Computed values

We ran rev-vdW-DF2 on Al(Me-amd)(CH3) adsorbed on Ru(10-15) (Me-amd: N,N'-dimethylacetamidinate) (remark: some starts fell apart, so it may be short-lived) and found that its nearest-neighbour Al_ads–Ru_surf distance is 2.55 angstrom, its nearest-neighbour C_ads–Ru_surf distance is 2.19 angstrom, its nearest-neighbour N_ads–Ru_surf distance is 2.10 angstrom, its d(Al–C) in the adsorbate is 2.35 angstrom, its d(Al–N) in the adsorbate is 1.98 angstrom and its r_max(C–N), adsorbate-internal bonds is 1.49 angstrom.